DFT results

HISS gives F at an O vacancy near the interface of SiO2 with Si-strained Si0.75Ge0.25(001) (in the amorphous SiO2, 0.4 Å away from interface 1) (remark: one site in one model; its depth differs with its charge; not checked against measurements) a dissociation energy for release of a free F atom, defect charge q = 0 in both initial and final states of 4.13 eV and a binding energy relative to an isolated F atom with the Fermi level at the conduction band minimum of Si0.75Ge0.25 (positive = bound) of 4.13 eV.